First-principles data

formula	space group	method	⟨q$_{Bader}$⟩(Nb) [e]	⟨q$_{Bader}$⟩(Cu) [e]	⟨q$_{Bader}$⟩(Si) [e]
CuNbSi	P4/nmm	r²SCAN	0.95	-0.24	-0.70